Computed values

WC gives Ga$_3$AlS$_4$Te$_2$ [Cm, No. 8] an enthalpy of mixing ΔH$_{mix}$ from the I41md end members Ga$_2$S$_2$Te and Al$_2$S$_2$Te of 0.090 meV atom⁻¹.